Calculated properties

Calculations on tetragonal AlGaMg6 [P4/mmm, #123] with PET-MAD-S 1.6 (machine-learned potential) yield an E_form of 0.0 eV atom⁻¹.
Calculations on cubic Rh7Ti [Fm-3m, #225] with HSE06 yield an E_form of -0.4 eV atom⁻¹.
Calculations on In3GaAlAs5 [Imm2] with PET-OMAD-S (machine-learned potential) yield an E_form of -0.3 eV atom⁻¹.
Calculations on SrNiSnGe2 [I4mm] with AM05 yield an E_form of -0.5 eV atom⁻¹.
Calculations on monoclinic GeSSeSn [Cm, #8] with vdW-DF-cx yield an E_form of -0.5 eV atom⁻¹.
With r2SCAN+rVV10, we obtain for orthorhombic IrNiPtTi [Pmmm, #47] an E_form of -0.7 eV atom⁻¹.
Calculations on Y4AgGa [P4/mmm] with r2SCAN yield an E_form of -0.3 eV atom⁻¹.
Calculations on tetragonal BeCd2Hg2Se5 [I-4m2, #119] with PBEsol yield an E_form of -0.4 eV atom⁻¹.
Calculations on tetragonal CdHg3Se4 [I-42m, #121] with r2SCAN yield an E_form of -0.4 eV atom⁻¹.
With optB88-vdW, we obtain for Hf2InN [P63/mmc] an E_form of -1.2 eV atom⁻¹.
Calculations on Mg3Zn2In [P4/mmm] with OFR2 yield an E_form of -0.1 eV atom⁻¹.
With HSE06, we obtain for orthorhombic TiW3 [Ama2, #40] (remark: doubtful: it includes the strain energy of another functional's geometry) an E_form of 0.1 eV atom⁻¹.
With r2SCAN+rVV10, we obtain for triclinic I2NiSe6 [P-1, #2] an E_form of -0.2 eV atom⁻¹.
Calculations on LaPtAsO6 [P312] with PBEsol yield an E_form of -1.8 eV atom⁻¹.
Calculations on monoclinic As5B3GaIn [Cm, #8] with r2SCAN yield an E_form of 0.0 eV atom⁻¹.
With PET-MAD-S 1.6 (machine-learned potential), we obtain for tetragonal AuLaSnZn2 [I4mm, #107] an E_form of -0.6 eV atom⁻¹.
Calculations on triclinic Mg3S2Se2Te2Zn3 [P1, #1] with PBEsol yield an E_form of -0.8 eV atom⁻¹.
Calculations on tetragonal BaMg2Sr [P4/mmm, #123] with r2SCAN yield an E_form of 0.0 eV atom⁻¹.
With r2SCAN+rVV10, we obtain for tetragonal BaCuMg [P4/nmm, #129] an E_form of 0.0 eV atom⁻¹.
With PBEsol, we obtain for orthorhombic CCrN2Nb2 [Immm, #71] an E_form of -0.8 eV atom⁻¹.
Calculations on BeCdSn2P4 [I-4] with PET-OMat-S (machine-learned potential) yield an E_form of -0.2 eV atom⁻¹.
Calculations on orthorhombic GaMgRu [Cmcm, #63] with MACE-MPA-0 (machine-learned potential) yield an E_form of -0.3 eV atom⁻¹.
Calculations on Sc4B2SbTe [P-6m2] with PBEsol yield an E_form of -0.5 eV atom⁻¹.
Calculations on monoclinic AlCu3Ga2S6 [C2/m, #12] with r2SCAN+rVV10 (remark: doubtful: it includes the strain energy of another functional's geometry) yield an E_form of -0.6 eV atom⁻¹.
With optB86b-vdW, we obtain for trigonal Ga2Rh2Sn [P-3m1, #164] an E_form of -0.4 eV atom⁻¹.
With r2SCAN, we obtain for tetragonal Co2RuW [I-4m2, #119] an E_form of 0.1 eV atom⁻¹.
With r2SCAN, we obtain for orthorhombic GaN3Sc2 [Cmcm, #63] an E_form of -1.5 eV atom⁻¹.
Calculations on monoclinic CdCu2GeS3Se [Cm, #8] with LDA yield an E_form of -0.5 eV atom⁻¹.
Calculations on Mg2CdN2 [I4/mmm] with RPA@r2SCAN yield an E_form of -0.4 eV atom⁻¹.
Calculations on trigonal As3B4Ga2N3 [P3m1, #156] with PBEsol yield an E_form of -0.2 eV atom⁻¹.
With PBEsol, we obtain for orthorhombic CdHg2S3TeZn [Amm2, #38] an E_form of -0.4 eV atom⁻¹.
With PET-OMat-S (machine-learned potential), we obtain for cubic Co2InMn [Fm-3m, #225] an E_form of 0.0 eV atom⁻¹.